DFT results

Pm-3m FeCo(110) on P4/nmm SrTiN2(001) was studied in r²SCAN+rVV10 (remark: this method failed a lab check: work of separation), where its separation work equals 1.21 J m⁻².
Within DFT-r2SCAN, ZrNi3 in contact with 6H-SiC(000-1) is found to have an interface energy of 0.93 J m⁻².
the PbSnO3/SrZrxTi1−xO3 (x = 0.75) heterojunction on PbSnO3(001) was studied in a dielectric-dependent hybrid+SOC, where its valence-band offset (PbSnO3 minus SrZr0.75Ti0.25O3) equals 0.839 eV, its calculated Eg(PbSnO3) equals 3.003 eV and its calculated Eg(SrZr0.75Ti0.25O3) equals 4.692 eV.
Within r²SCAN+rVV10, the tetragonal TaO2(100)/orthorhombic LaAsTe(001) interface is found to have a minimum interfacial distance of 2.28 Å and an interface dipole potential of 0.69 eV.
Within r²SCAN+rVV10 with HSE06 band edges, a HfSeS/MoSi2N4 van der Waals heterostructure is found to have a conduction-band offset (HfSeS minus MoSi2N4) of -1.175 eV.
Within r²SCAN+rVV10 with HSE06 band edges, the scheelite-type SrMoO4(112)–Pt(001) interface is found to have a barrier height ΦBn of 1.83 eV.
the Ge/Al0.8125Ga0.1875P0.875Sb0.125 heterojunction on Ge(110) was studied in HSE06+SOC, where its valence-band offset (Ge minus Al0.8125Ga0.1875P0.875Sb0.125) equals 1.121 eV, its calculated Eg(Ge) equals 0.716 eV and its calculated Eg(Al0.8125Ga0.1875P0.875Sb0.125) equals 1.701 eV.
the HgxZn1−xS (x = 0.1875)/InxGa1−xP (x = 0.375) heterojunction on Hg0.1875Zn0.8125S(110) was studied in HSE06+SOC (remark: this method failed a lab check: barrier for electrons), where its conduction-band offset (In0.375Ga0.625P minus Hg0.1875Zn0.8125S) equals 0.151 eV.
Within r²SCAN+rVV10, a Bi2Se3/GaS van der Waals heterostructure is found to have an interlayer binding energy per unit area of 12.81 meV/Å^2, a vertical distance between the layers of 3.411 Å and an interface dipole energy of 0.059 eV.
the hexagonal AlB2(0001)/cubic Li2Te(111) interface was studied in r²SCAN+rVV10, where its minimum interfacial distance equals 2.42 Å and its interface dipole potential equals 1.59 eV.
the cubic YN(100)/cubic SrTiO3(100) interface was studied in r²SCAN+rVV10, where its separation work equals 1.38 J m⁻², its minimum interfacial distance equals 2.01 Å and its interface dipole potential equals -1.46 eV.
Within DFT-r2SCAN, the a-ZrO2/Ta3Sr interface (remark: a learned potential made the glass; this method failed a lab check: effective work function on HfO₂) is found to have an effective work function of 3.566 eV.
P4mm BaTiO3(110), distorted by relaxation, on monolayer MoS2 was studied in r²SCAN+rVV10 (remark: it rests on a soft mode; an idealized interface; this method failed its lab check), where its static (relaxed-ion) inverse interfacial capacitance equals 9.1 m²/F and its relaxed-ion EOT penalty equals 3.1 Å.
Tl3Ir on amorphous HfO2 was studied in DFT-r2SCAN (remark: a learned potential made the glass), where its vacuum work function of the separated metal slab equals 3.537 eV and its unrelaxed work of adhesion equals 0.350 J m⁻².
the fcc Pt(111)/cubic BaF2(111) interface was studied in r²SCAN+rVV10, where its minimum interfacial distance equals 2.19 Å and its interface dipole potential equals 1.05 eV.
the ZrO2(210) (polar orthorhombic hafnia type)–Au(111) interface was studied in r²SCAN+rVV10, where its interface distance d_int equals 2.19 Å.
the rhombohedral KLuS2(0001)/trigonal CaIr2P2(0001) interface was studied in r²SCAN+rVV10, where its separation work equals 0.45 J m⁻², its minimum interfacial distance equals 3.27 Å and its interface dipole potential equals -2.88 eV.
Within DFT-HSE06, Te substituting for P at the TiN(001)/InP(001) interface (1.43 x 10^14 cm^-2) (remark: the Fermi level reaches a band edge; a coarse k-mesh; a lone dopant may differ; an idealized interface; the same calculation in r2SCAN failed its lab check on Si and Ge) is found to have a ΔSBH for electrons (doped − undoped) of 0.31 eV.
the MnP-type PtSi(210)–Re(0001) interface was studied in r²SCAN+rVV10, where its ideal work of separation (W_sep) equals 3.55 J m⁻², its work of adhesion (capped at twice the metal surface energy) equals 3.55 J m⁻², its wetting angle θ equals 84 ° and its interface distance d_int equals 1.87 Å.
Within r²SCAN+rVV10, the SrO-ended cubic perovskite-type SrTiO3(001)–Ir(001) interface (remark: the interface didn't stay intact; this method failed a lab check: a work of adhesion's change between two substrates) is found to have an ideal work of separation (W_sep) of 1.22 J m⁻², a work of adhesion (capped at twice the metal surface energy) of 1.22 J m⁻² and a wetting angle θ of 131 °.
the δ-MoN-type MoN(0001)–CuPd(110) interface was studied in r²SCAN+rVV10, where its ideal work of separation (W_sep) equals 2.72 J m⁻², its work of adhesion (capped at twice the metal surface energy) equals 2.72 J m⁻², its wetting angle θ equals 67 ° and its interface distance d_int equals 1.47 Å.
Within DFT-r2SCAN, the a-Al2O3/largely disordered Al3Pt interface, with 2 O/nm² at the interface (remark: a learned potential made the glass; this method failed its lab check) is found to have an effective work function of 3.614 eV.
the fcc Au(111)/orthorhombic InPO4(011) interface was studied in r²SCAN+rVV10, where its minimum interfacial distance equals 2.27 Å.
PtSi in contact with Si(110), with segregated S was studied in DFT-r2SCAN, where its interface energy equals 0.54 J m⁻².